First-principles data

r²SCAN gives Ti8Se3 in C2/m a Ti 3d orbital occupancy per atom of 3.0, a centroid of the occupied Ti 3d PDOS (EF = 0) of -1.46 eV, a Se 4p orbital occupancy per atom of 4.5 and a centroid of the occupied Se 4p PDOS (EF = 0) of -5.70 eV.